First-principles data

According to the study of a defect (r2SCAN+rVV10, against HSE06's band edges), Hᵢ in monoclinic RuCd₂Cl₆ (C2/m, no. 12) has a defect formation enthalpy at mid-gap EF under the growth conditions most favourable to the defect of 1.86 eV.
At the the study of a defect (r2SCAN+rVV10, against HSE06's band edges) level, interstitial H in Au3TaSe4 (P-43m) shows a defect formation enthalpy at mid-gap EF under the growth conditions most favourable to the defect of 1.36 eV.
At the the study of a defect (r2SCAN+rVV10, against HSE06's band edges) level, Sb_Te in orthorhombic CuTe₂O₄Br (Pca2₁, no. 29) shows a defect formation enthalpy at mid-gap EF under the growth conditions most favourable to the defect of 0.83 eV.
At the the study of a defect (r2SCAN, against HSE06's band edges) level, interstitial H in Ag3TaTe2Se2 (Cmm2) shows a defect formation enthalpy at mid-gap EF under the growth conditions most favourable to the defect of 1.89 eV.